| Crystal | Space group | Case | Method | Remark | Result |
|---|---|---|---|---|---|
| Cd3HgSTe3 | Cm, monoclinic | - | PBEsol | - | volume 32 Å3/atom |
| wurtzite AlN | P63mc | neutral N-on-Al antisite, 36-atom cell, Al-rich | PBE | doubtful: it includes the strain energy of another functional's geometry | formation energy E_f 12.5 eV |
| ordered WS1.5Se0.5 | Cm, monoclinic | isolated sheet, 2 layers | LDA | - | computed direct gap E_g,dir 1.544 eV |
| Al2InP3 (11-20) | P3m1, trigonal | 7.9 Å film | PBEsol | - | EA 4.3 eV |
| MoSTe | Cm, monoclinic | isolated sheet, 3 layers | r²SCAN | doubtful | EA 4.1 eV |
| ordered Ge1.5Si1.5N4 | P-6, hexagonal | - | rev-vdW-DF2 | - | volume 12 Å3/atom |
| tetragonal ClOY | P4/nmm, tetragonal | neutral H interstitial (H_i), 24-atom cell | LDA | doubtful | total spin moment per cell 0.031 μB; largest local magnetic moment (spin contribution) 0.003 μB |
| Ba4BiAs | Cmcm | - | rev-vdW-DF2 | - | average DOS within approximately ±0.4 eV of the Fermi level 0.547 states/eV per atom |
| BaS3Se (001) | P21/m, monoclinic | 20.4 Å film | PBEsol | - | mean nearest-neighbour (NN) spacing 2.405 Å; film thickness (nucleus to nucleus) 18.67 Å; smallest interatomic separation 2.178 Å |
| r-BN | R3m | sheet, 4 layers | vdW-DF2 | - | cleavage energy E_cl 0.4 J/m² |
| AsNb (100) | I41md, tetragonal | 6.9 Å film | MACE-MPA-0 (machine-learned potential) | - | surface energy per unit area 2.0 J/m² |
| FeB-type LaSi (010) | - | 5.9 Å film | PBE+D3(BJ) | doubtful: it includes the strain energy of another functional's geometry | surface energy per unit area 1.2 J/m² |
| CNNbTi (11-20) | R3m, rhombohedral | 9.2 Å film | PBE | doubtful: it includes the strain energy of another functional's geometry | surface energy per unit area 2.8 J/m² |
| Sn2GeSi3N8 | Pm | neutral Ge-on-Si antisite (site 2 of 3), 28-atom cell, from the pure elements | PBE | doubtful: it includes the strain energy of another functional's geometry | formation energy E_f 2.4 eV |
| ordered CdTe0.75Se0.25 | P-43m, cubic | - | PBE | - | volume 35 Å3/atom |
| C1b MnPtSb (110) | - | 6.6 Å film | PBE | - | mean nearest-neighbour (NN) spacing 2.638 Å; film thickness (nucleus to nucleus) 4.772 Å; smallest interatomic separation 2.553 Å |